Relaxed structures from a DFT study of P on C's site at the Si core of the Frank partial of vacancy type in SiC (P63mc)

They can include metastable forms and reference structures, such as a clean host or a free molecule. Learned potentials proposed many of the starting structures, and made any amorphous part.

The defect in the perfect supercell (C383PSi384, charge -1), relaxed in r2SCAN:
768
Lattice="15.992 -20.1532 0 15.992 20.1532 0 0 0 12.3107" pbc="T T T"
P 15.993 -18.284 -0.001
Si 18.017 -17.551 0.002
C 17.799 -15.698 0.007
Si 15.99 -15.116 0.006
C 10.657 -13.222 0
C 15.992 -13.228 0.001
C 21.326 -13.223 0.002
Si 14.212 -12.587 0
Si 19.552 -12.586 0.002
C 10.661 -8.185 0
C 15.992 -8.184 0
C 21.323 -8.186 0
Si 7.108 -7.559 0
Si 12.438 -7.555 0
Si 17.769 -7.554 0.001
Si 23.1 -7.557 0
C 7.108 -5.664 0.003
C 12.437 -5.661 0.003
C 17.767 -5.66 0.003
C 23.098 -5.663 0.003
Si 5.332 -5.044 0.003
Si 10.661 -5.038 0.003
Si 15.991 -5.037 0.002
Si 21.321 -5.038 0.002
Si 26.65 -5.043 0.002
C 5.334 -3.154 0.001
C 26.651 -3.153 -0.001
C 10.663 -3.15 0.001
C 15.992 -3.149 0.001
C 21.322 -3.15 0
Si 3.56 -2.53 0
Si 8.887 -2.519 0.001
Si 14.216 -2.518 0
Si 19.545 -2.518 0
Si 24.874 -2.519 -0.001
C 5.347 1.889 0.001
C 10.666 1.888 0.001
C 15.992 1.888 0
Si 7.123 2.518 0.002
Si 12.441 2.518 0.001
Si 17.767 2.519 0
C 7.112 4.414 0.005
C 12.439 4.413 0.003
C 17.767 4.413 0.002
C 23.094 4.414 0.002
C 28.425 4.423 0.005
Si 5.338 5.043 0.005
Si 10.663 5.037 0.003
Si 15.991 5.036 0.002
Si 21.318 5.037 0.002
Si 26.642 5.043 0.003
C 10.663 6.926 0.001
C 15.992 6.924 0.001
C 21.321 6.926 0
Si 8.887 7.558 0.001
Si 14.215 7.555 0
Si 19.544 7.555 0
Si 24.871 7.56 0
C 10.661 11.962 0
C 15.992 11.959 0
C 21.324 11.961 0
Si 12.437 12.589 0
Si 17.77 12.587 0
C 12.435 14.484 0.003
C 17.769 14.482 0.003
Si 15.99 15.098 0.003
C 15.992 16.995 0.001
C 13.319 -13.21 1.541
C 18.663 -13.211 1.545
Si 11.541 -12.585 1.539
Si 16.883 -12.587 1.541
C 11.548 -10.694 1.536
C 16.883 -10.696 1.535
C 22.214 -10.699 1.537
Si 7.995 -10.076 1.537
Si 13.326 -10.071 1.537
Si 18.66 -10.071 1.538
C 7.996 -8.188 1.539
C 13.327 -8.185 1.538
C 18.658 -8.185 1.539
C 23.988 -8.188 1.539
Si 9.772 -7.556 1.539
Si 15.103 -7.553 1.539
Si 20.435 -7.555 1.539
Si 25.765 -7.559 1.539
C 9.773 -5.662 1.542
C 15.102 -5.66 1.541
C 20.433 -5.661 1.541
C 25.763 -5.665 1.542
Si 7.997 -5.04 1.542
Si 13.326 -5.037 1.541
Si 18.656 -5.037 1.541
Si 23.986 -5.039 1.541
C 2.677 -3.167 1.541
C 7.999 -3.151 1.54
C 23.986 -3.151 1.538
C 29.311 -3.167 1.546
C 13.328 -3.149 1.54
C 18.657 -3.149 1.539
Si 6.223 -2.521 1.54
Si 11.552 -2.518 1.539
Si 16.881 -2.518 1.539
Si 22.209 -2.519 1.538
Si 27.535 -2.525 1.54
C 6.226 -0.626 1.537
C 11.553 -0.624 1.537
C 16.881 -0.624 1.536
C 22.21 -0.624 1.535
C 27.537 -0.628 1.537
Si 2.683 -0.01 1.538
Si 8.003 0 1.537
Si 13.329 0 1.537
Si 18.657 0 1.536
Si 23.985 0 1.535
Si 29.308 -0.01 1.542
C 8.006 1.889 1.542
C 13.329 1.888 1.539
C 18.655 1.888 1.538
C 23.98 1.888 1.536
Si 9.781 2.519 1.541
Si 15.105 2.518 1.539
Si 20.43 2.518 1.538
Si 25.752 2.521 1.538
C 4.451 4.418 1.549
C 9.775 4.413 1.543
C 15.103 4.412 1.541
C 20.43 4.413 1.541
C 25.758 4.416 1.543
Si 8.001 5.039 1.544
Si 13.327 5.036 1.542
Si 18.654 5.036 1.54
Si 23.981 5.039 1.541
C 7.998 6.927 1.541
C 13.327 6.925 1.54
C 18.656 6.925 1.539
C 23.985 6.927 1.539
Si 6.223 7.561 1.541
Si 11.551 7.556 1.54
Si 16.88 7.555 1.539
Si 22.208 7.557 1.539
C 11.551 9.45 1.537
C 16.882 9.448 1.537
C 22.212 9.451 1.537
Si 7.999 10.077 1.537
Si 13.328 10.072 1.537
Si 18.658 10.072 1.537
C 13.326 11.96 1.539
C 18.659 11.96 1.539
Si 15.103 12.587 1.54
Si 20.436 12.589 1.539
C 15.1 14.482 1.543
C 20.437 14.483 1.542
Si 13.321 15.099 1.545
Si 18.662 15.099 1.542
C 15.083 -15.695 1.571
Si 13.302 -15.088 1.55
Si 18.673 -15.089 1.558
C 0.91 -0.675 1.562
C 2.717 1.887 1.567
C 29.268 1.887 1.561
Si 4.487 2.521 1.56
Si 16.895 17.588 1.56
Si 14.978 -17.548 1.749
C 15.997 -18.266 3.124
Si 17.779 -17.625 3.087
C 17.766 -15.73 3.083
Si 15.994 -15.087 3.102
C 10.657 -13.222 3.078
C 15.994 -13.209 3.084
C 21.327 -13.222 3.081
Si 14.213 -12.585 3.081
Si 19.552 -12.584 3.084
C 8.884 -10.699 3.075
C 14.216 -10.694 3.076
C 19.55 -10.694 3.077
Si 10.66 -10.073 3.076
Si 15.994 -10.071 3.076
Si 21.327 -10.073 3.077
C 10.661 -8.186 3.078
C 15.992 -8.184 3.077
C 21.324 -8.185 3.078
Si 7.108 -7.559 3.078
Si 12.438 -7.555 3.078
Si 17.769 -7.554 3.078
Si 23.1 -7.556 3.078
C 7.108 -5.664 3.081
C 12.437 -5.661 3.08
C 17.767 -5.66 3.08
C 23.098 -5.662 3.08
Si 5.332 -5.043 3.081
Si 10.661 -5.038 3.08
Si 15.991 -5.036 3.08
Si 21.321 -5.037 3.08
Si 26.65 -5.043 3.081
C 5.335 -3.154 3.08
C 26.649 -3.153 3.079
C 10.663 -3.15 3.079
C 15.992 -3.149 3.078
C 21.322 -3.15 3.077
Si 3.561 -2.526 3.081
Si 8.887 -2.519 3.079
Si 14.216 -2.518 3.078
Si 19.545 -2.518 3.077
Si 24.872 -2.52 3.078
C 3.564 -0.628 3.076
C 8.89 -0.625 3.076
C 14.217 -0.624 3.076
C 19.545 -0.624 3.075
C 24.872 -0.626 3.074
C 30.209 -0.629 3.073
Si 5.344 -0.003 3.079
Si 10.666 -0.001 3.076
Si 15.993 0 3.076
Si 21.321 0 3.075
Si 26.646 -0.002 3.077
C 5.355 1.886 3.091
C 10.667 1.888 3.079
C 15.992 1.888 3.077
C 21.318 1.888 3.076
C 26.628 1.887 3.084
Si 7.126 2.519 3.086
Si 12.442 2.518 3.079
Si 17.767 2.518 3.077
Si 23.092 2.519 3.077
Si 28.39 2.522 3.099
C 7.113 4.415 3.084
C 12.439 4.413 3.081
C 17.767 4.413 3.08
C 23.094 4.414 3.08
C 28.416 4.418 3.087
Si 5.339 5.043 3.087
Si 10.663 5.037 3.081
Si 15.991 5.036 3.08
Si 21.318 5.037 3.079
Si 26.64 5.044 3.084
C 10.663 6.926 3.079
C 15.992 6.924 3.078
C 21.32 6.926 3.078
Si 8.887 7.558 3.079
Si 14.215 7.555 3.078
Si 19.544 7.556 3.078
Si 24.872 7.561 3.078
C 14.217 9.449 3.076
C 19.547 9.45 3.075
C 8.886 9.452 3.076
Si 10.663 10.074 3.076
Si 15.993 10.071 3.076
Si 21.323 10.074 3.076
C 10.661 11.962 3.078
C 15.992 11.96 3.078
C 21.324 11.962 3.078
Si 12.437 12.589 3.079
Si 17.77 12.588 3.079
C 12.434 14.483 3.083
C 17.768 14.483 3.082
Si 15.989 15.098 3.085
C 15.989 16.985 3.087
Si 14.214 17.624 3.078
Si 15.994 20.142 3.084
Si 15.097 -17.63 4.647
C 15.099 -15.734 4.628
Si 13.318 -15.11 4.624
Si 18.661 -15.109 4.625
C 13.325 -13.222 4.618
C 18.66 -13.221 4.619
Si 11.546 -12.591 4.617
Si 16.885 -12.582 4.621
C 11.551 -10.698 4.614
C 16.884 -10.692 4.615
C 22.214 -10.699 4.615
Si 7.995 -10.076 4.615
Si 13.327 -10.071 4.615
Si 18.661 -10.069 4.616
C 7.996 -8.188 4.617
C 13.327 -8.185 4.616
C 18.658 -8.183 4.617
C 23.988 -8.188 4.616
Si 9.772 -7.556 4.617
Si 15.103 -7.553 4.617
Si 20.435 -7.554 4.617
Si 25.764 -7.559 4.617
C 9.773 -5.662 4.62
C 15.102 -5.66 4.619
C 20.433 -5.661 4.619
C 25.762 -5.665 4.62
Si 7.996 -5.039 4.619
Si 13.326 -5.037 4.619
Si 18.656 -5.037 4.619
Si 23.985 -5.039 4.619
C 2.667 -3.154 4.618
C 7.999 -3.151 4.618
C 23.985 -3.151 4.617
C 29.317 -3.154 4.617
C 13.328 -3.149 4.617
C 18.657 -3.149 4.617
Si 6.224 -2.521 4.618
Si 11.552 -2.518 4.617
Si 16.881 -2.518 4.616
Si 22.209 -2.519 4.616
Si 27.539 -2.521 4.616
C 0.893 -0.631 4.614
C 6.227 -0.627 4.616
C 11.554 -0.625 4.614
C 16.881 -0.624 4.614
C 22.208 -0.625 4.614
C 27.541 -0.625 4.612
Si 2.67 -0.001 4.612
Si 8.004 -0.001 4.616
Si 13.33 0 4.615
Si 18.657 0 4.614
Si 23.983 0 4.614
Si 29.315 0 4.616
C 2.673 1.89 4.618
C 8.008 1.887 4.621
C 13.33 1.888 4.617
C 18.654 1.888 4.615
C 23.975 1.888 4.616
C 29.311 1.89 4.619
Si 4.452 2.522 4.623
Si 9.782 2.519 4.619
Si 15.105 2.518 4.617
Si 20.429 2.518 4.615
Si 25.745 2.521 4.62
C 4.444 4.416 4.622
C 9.776 4.413 4.621
C 15.103 4.412 4.619
C 20.43 4.413 4.618
C 25.755 4.416 4.622
Si 8.001 5.039 4.622
Si 13.328 5.036 4.619
Si 18.654 5.036 4.618
Si 23.979 5.039 4.619
C 7.999 6.927 4.619
C 13.327 6.925 4.617
C 18.656 6.925 4.617
C 23.984 6.928 4.617
Si 6.224 7.561 4.619
Si 11.552 7.556 4.617
Si 16.88 7.555 4.617
Si 22.208 7.557 4.617
C 11.551 9.45 4.615
C 16.882 9.448 4.614
C 22.212 9.451 4.614
Si 7.999 10.077 4.615
Si 13.328 10.072 4.615
Si 18.658 10.072 4.615
C 13.326 11.96 4.617
C 18.658 11.961 4.617
Si 15.102 12.588 4.618
Si 20.434 12.592 4.617
C 15.1 14.481 4.622
C 20.434 14.487 4.62
Si 13.324 15.108 4.62
Si 18.657 15.109 4.62
Si 16.883 17.626 4.62
C 30.21 -0.626 6.15
C 15.997 -18.269 6.155
Si 17.776 -17.632 6.157
C 17.767 -15.736 6.162
Si 15.992 -15.104 6.161
C 10.658 -13.224 6.156
C 15.993 -13.218 6.156
C 21.326 -13.224 6.157
Si 14.214 -12.589 6.155
Si 19.551 -12.59 6.157
C 8.885 -10.7 6.153
C 14.217 -10.696 6.153
C 19.549 -10.697 6.153
Si 10.662 -10.074 6.153
Si 15.994 -10.069 6.153
Si 21.326 -10.073 6.154
C 10.661 -8.187 6.155
C 15.992 -8.183 6.155
C 21.323 -8.186 6.155
Si 7.108 -7.558 6.156
Si 12.438 -7.555 6.155
Si 17.769 -7.553 6.156
Si 23.1 -7.557 6.156
C 7.107 -5.664 6.158
C 12.438 -5.661 6.158
C 17.767 -5.66 6.158
C 23.097 -5.663 6.158
Si 5.33 -5.042 6.158
Si 10.661 -5.038 6.158
Si 15.991 -5.036 6.158
Si 21.321 -5.037 6.157
Si 26.65 -5.041 6.157
C 5.333 -3.152 6.157
C 10.664 -3.15 6.156
C 26.651 -3.152 6.155
C 15.992 -3.149 6.156
C 21.321 -3.15 6.155
Si 3.557 -2.521 6.155
Si 8.888 -2.52 6.156
Si 14.216 -2.518 6.156
Si 19.544 -2.518 6.155
Si 24.874 -2.519 6.154
C 3.559 -0.625 6.151
C 8.891 -0.626 6.153
C 14.217 -0.624 6.154
C 19.544 -0.625 6.153
C 24.875 -0.624 6.151
Si 0.004 -0.006 6.151
Si 5.339 -0.002 6.153
Si 10.667 -0.001 6.154
Si 15.993 0 6.153
Si 21.32 0 6.152
Si 26.65 0.001 6.151
C 5.339 1.887 6.157
C 10.669 1.887 6.156
C 15.992 1.888 6.155
C 21.315 1.888 6.154
C 26.642 1.89 6.153
Si 7.117 2.518 6.157
Si 12.443 2.518 6.156
Si 17.767 2.518 6.155
Si 23.088 2.519 6.154
Si 28.417 2.518 6.154
C 7.11 4.414 6.16
C 12.44 4.413 6.158
C 17.767 4.413 6.157
C 23.092 4.414 6.158
C 28.421 4.414 6.16
Si 5.334 5.041 6.16
Si 10.664 5.037 6.159
Si 15.991 5.036 6.157
Si 21.316 5.037 6.157
Si 26.644 5.041 6.158
C 10.663 6.926 6.157
C 15.992 6.924 6.156
C 21.32 6.926 6.156
Si 8.888 7.558 6.157
Si 14.216 7.555 6.156
Si 19.544 7.556 6.155
Si 24.873 7.559 6.155
C 14.217 9.448 6.153
C 19.547 9.45 6.153
C 8.887 9.452 6.154
Si 10.664 10.075 6.154
Si 15.993 10.071 6.153
Si 21.323 10.075 6.153
C 10.661 11.963 6.155
C 15.993 11.959 6.155
C 21.323 11.963 6.155
Si 12.437 12.591 6.155
Si 17.769 12.59 6.156
C 12.435 14.487 6.158
C 17.767 14.486 6.158
Si 15.99 15.106 6.158
C 15.991 16.996 6.156
Si 14.215 17.63 6.154
Si 15.097 -17.629 7.664
C 15.098 -15.733 7.695
Si 13.318 -15.109 7.695
Si 18.66 -15.11 7.697
C 13.324 -13.222 7.694
C 18.66 -13.221 7.695
Si 11.546 -12.591 7.693
Si 16.885 -12.582 7.691
C 11.55 -10.698 7.691
C 16.884 -10.692 7.691
C 22.215 -10.698 7.692
Si 7.995 -10.076 7.691
Si 13.326 -10.071 7.691
Si 18.661 -10.069 7.691
C 7.996 -8.188 7.693
C 13.327 -8.185 7.694
C 18.658 -8.183 7.694
C 23.988 -8.188 7.694
Si 9.772 -7.556 7.694
Si 15.103 -7.553 7.695
Si 20.435 -7.554 7.694
Si 25.764 -7.559 7.694
C 9.773 -5.662 7.697
C 15.102 -5.66 7.697
C 20.433 -5.661 7.697
C 25.762 -5.665 7.696
Si 7.997 -5.04 7.697
Si 13.326 -5.037 7.697
Si 18.656 -5.037 7.696
Si 23.986 -5.039 7.696
C 2.667 -3.154 7.694
C 7.999 -3.151 7.695
C 23.986 -3.151 7.693
C 29.316 -3.154 7.693
C 13.328 -3.149 7.695
C 18.657 -3.149 7.695
Si 6.224 -2.521 7.694
Si 11.552 -2.518 7.695
Si 16.88 -2.518 7.694
Si 22.209 -2.519 7.693
Si 27.539 -2.521 7.692
C 0.893 -0.631 7.687
C 6.227 -0.628 7.689
C 11.554 -0.625 7.692
C 16.881 -0.624 7.692
C 22.209 -0.625 7.69
C 27.54 -0.626 7.689
Si 2.671 -0.001 7.691
Si 8.004 -0.001 7.691
Si 13.33 0 7.693
Si 18.657 0 7.692
Si 23.983 0 7.69
Si 29.314 -0.001 7.685
C 2.673 1.889 7.693
C 8.008 1.887 7.692
C 13.33 1.888 7.695
C 18.654 1.888 7.693
C 23.975 1.888 7.689
C 29.311 1.89 7.688
Si 4.451 2.52 7.692
Si 9.781 2.519 7.694
Si 15.105 2.518 7.695
Si 20.429 2.518 7.694
Si 25.745 2.521 7.687
C 4.444 4.416 7.7
C 9.776 4.413 7.697
C 15.103 4.412 7.697
C 20.43 4.413 7.697
C 25.755 4.415 7.696
Si 8.001 5.039 7.697
Si 13.327 5.036 7.697
Si 18.654 5.037 7.696
Si 23.979 5.039 7.695
C 7.999 6.927 7.695
C 13.327 6.925 7.695
C 18.656 6.925 7.694
C 23.984 6.928 7.694
Si 6.224 7.561 7.694
Si 11.552 7.556 7.695
Si 16.88 7.555 7.694
Si 22.208 7.557 7.693
C 11.551 9.45 7.692
C 16.882 9.448 7.692
C 22.212 9.451 7.691
Si 7.999 10.077 7.692
Si 13.328 10.072 7.692
Si 18.658 10.072 7.692
C 13.326 11.959 7.693
C 18.658 11.961 7.693
Si 15.102 12.588 7.693
Si 20.434 12.592 7.694
C 15.099 14.481 7.695
C 20.434 14.487 7.697
Si 13.323 15.108 7.695
Si 18.657 15.109 7.696
Si 16.883 17.626 7.69
C 15.995 -18.267 9.185
Si 17.778 -17.626 9.225
C 17.766 -15.731 9.241
Si 15.993 -15.087 9.22
C 10.657 -13.222 9.233
C 15.994 -13.21 9.229
C 21.326 -13.222 9.233
Si 14.212 -12.585 9.23
Si 19.552 -12.585 9.23
C 8.884 -10.699 9.23
C 14.216 -10.694 9.229
C 19.55 -10.694 9.229
Si 10.66 -10.073 9.23
Si 15.994 -10.071 9.231
Si 21.327 -10.073 9.231
C 10.661 -8.186 9.232
C 15.992 -8.184 9.233
C 21.324 -8.185 9.233
Si 7.108 -7.559 9.233
Si 12.438 -7.555 9.233
Si 17.769 -7.554 9.233
Si 23.1 -7.556 9.233
C 7.108 -5.664 9.236
C 12.437 -5.661 9.236
C 17.767 -5.66 9.236
C 23.098 -5.662 9.235
Si 5.332 -5.044 9.236
Si 10.661 -5.038 9.235
Si 15.991 -5.036 9.235
Si 21.321 -5.037 9.235
Si 26.65 -5.043 9.234
C 5.335 -3.154 9.234
C 26.649 -3.153 9.231
C 10.663 -3.15 9.234
C 15.992 -3.149 9.234
C 21.322 -3.15 9.233
Si 3.561 -2.526 9.229
Si 8.887 -2.519 9.233
Si 14.216 -2.518 9.233
Si 19.545 -2.518 9.233
Si 24.872 -2.52 9.231
C 3.564 -0.629 9.226
C 8.89 -0.625 9.23
C 14.217 -0.624 9.231
C 19.545 -0.624 9.23
C 24.872 -0.626 9.228
C 30.209 -0.629 9.225
Si 5.344 -0.004 9.227
Si 10.666 -0.001 9.231
Si 15.993 0 9.231
Si 21.321 0 9.23
Si 26.646 -0.002 9.225
C 5.355 1.886 9.222
C 10.667 1.888 9.233
C 15.992 1.888 9.233
C 21.318 1.888 9.232
C 26.628 1.887 9.222
Si 7.126 2.519 9.229
Si 12.442 2.518 9.234
Si 17.767 2.518 9.233
Si 23.092 2.519 9.231
Si 28.389 2.521 9.21
C 7.113 4.415 9.236
C 12.439 4.413 9.236
C 17.767 4.413 9.235
C 23.094 4.414 9.235
C 28.416 4.418 9.234
Si 5.339 5.044 9.233
Si 10.663 5.037 9.236
Si 15.991 5.036 9.235
Si 21.318 5.037 9.235
Si 26.64 5.044 9.233
C 10.663 6.926 9.234
C 15.992 6.924 9.234
C 21.32 6.926 9.233
Si 8.887 7.558 9.234
Si 14.215 7.555 9.233
Si 19.544 7.556 9.233
Si 24.872 7.561 9.232
C 14.217 9.449 9.231
C 19.547 9.45 9.23
C 8.886 9.452 9.231
Si 10.663 10.074 9.231
Si 15.993 10.071 9.231
Si 21.323 10.074 9.23
C 10.661 11.962 9.232
C 15.992 11.959 9.232
C 21.324 11.962 9.232
Si 12.437 12.589 9.232
Si 17.77 12.588 9.232
C 12.434 14.483 9.233
C 17.768 14.483 9.235
Si 15.989 15.098 9.231
C 15.989 16.985 9.225
Si 14.214 17.624 9.229
Si 15.994 20.142 9.219
Si 14.978 -17.549 10.562
C 0.91 -0.675 10.738
C 2.717 1.886 10.745
C 29.268 1.887 10.745
Si 16.895 17.588 10.75
C 15.083 -15.697 10.752
Si 13.301 -15.088 10.77
Si 18.674 -15.089 10.764
C 13.318 -13.211 10.771
C 18.663 -13.211 10.769
Si 11.541 -12.585 10.771
Si 16.883 -12.586 10.771
C 11.548 -10.694 10.769
C 16.883 -10.696 10.77
C 22.214 -10.699 10.77
Si 7.995 -10.076 10.769
Si 13.326 -10.071 10.77
Si 18.66 -10.071 10.769
C 7.996 -8.188 10.771
C 13.327 -8.185 10.772
C 18.658 -8.185 10.772
C 23.988 -8.188 10.772
Si 9.772 -7.555 10.772
Si 15.103 -7.554 10.772
Si 20.435 -7.555 10.772
Si 25.765 -7.559 10.772
C 9.772 -5.662 10.774
C 15.102 -5.66 10.774
C 20.433 -5.661 10.774
C 25.762 -5.665 10.774
Si 7.996 -5.039 10.774
Si 13.326 -5.037 10.774
Si 18.656 -5.037 10.774
Si 23.986 -5.039 10.774
C 2.676 -3.168 10.77
C 7.999 -3.151 10.773
C 23.986 -3.151 10.772
C 29.311 -3.167 10.764
C 13.328 -3.149 10.773
C 18.657 -3.149 10.772
Si 6.223 -2.521 10.772
Si 11.552 -2.518 10.773
Si 16.881 -2.518 10.772
Si 22.209 -2.519 10.771
Si 27.535 -2.525 10.768
C 6.226 -0.626 10.768
C 11.553 -0.625 10.77
C 16.881 -0.624 10.77
C 22.21 -0.625 10.769
C 27.538 -0.628 10.764
Si 2.682 -0.011 10.764
Si 8.003 0 10.77
Si 13.33 0 10.77
Si 18.657 0 10.77
Si 23.985 0 10.768
Si 29.31 -0.01 10.758
C 8.005 1.888 10.771
C 13.329 1.888 10.772
C 18.655 1.888 10.771
C 23.98 1.888 10.77
Si 4.487 2.522 10.755
Si 9.781 2.519 10.773
Si 15.105 2.518 10.772
Si 20.43 2.518 10.771
Si 25.752 2.521 10.77
C 4.451 4.418 10.774
C 9.775 4.413 10.775
C 15.103 4.412 10.774
C 20.431 4.413 10.774
C 25.758 4.416 10.775
Si 8 5.039 10.775
Si 13.327 5.036 10.774
Si 18.655 5.036 10.774
Si 23.98 5.039 10.774
C 7.998 6.927 10.774
C 13.327 6.925 10.773
C 18.656 6.925 10.772
C 23.985 6.928 10.771
Si 6.223 7.561 10.773
Si 11.551 7.556 10.773
Si 16.88 7.555 10.772
Si 22.208 7.557 10.771
C 11.551 9.45 10.77
C 16.882 9.448 10.77
C 22.212 9.451 10.769
Si 7.998 10.077 10.77
Si 13.328 10.072 10.77
Si 18.658 10.072 10.77
C 13.326 11.96 10.771
C 18.659 11.96 10.771
Si 15.103 12.587 10.772
Si 20.436 12.59 10.772
C 15.101 14.482 10.774
C 20.437 14.483 10.775
Si 13.321 15.099 10.77
Si 18.662 15.099 10.774
C 8.884 -10.699 12.308
C 14.217 -10.696 12.308
C 19.549 -10.695 12.309
Si 10.66 -10.071 12.308
Si 15.994 -10.07 12.308
Si 21.327 -10.073 12.309
C 30.176 -0.673 12.305
C 3.562 -0.63 12.306
C 8.89 -0.625 12.309
C 14.217 -0.624 12.309
C 19.545 -0.624 12.308
C 24.876 -0.624 12.306
Si 5.344 -0.002 12.309
Si 10.666 0 12.309
Si 15.993 0 12.309
Si 21.321 0 12.308
Si 26.652 0 12.306
C 21.318 1.888 12.309
C 26.644 1.891 12.308
Si 23.093 2.519 12.309
Si 28.413 2.529 12.309
C 14.216 9.449 12.309
C 19.547 9.449 12.308
C 8.886 9.452 12.309
Si 10.663 10.074 12.309
Si 15.993 10.071 12.309
Si 21.324 10.073 12.309
Si 14.189 17.589 12.309
Si 15.996 19.87 12.305
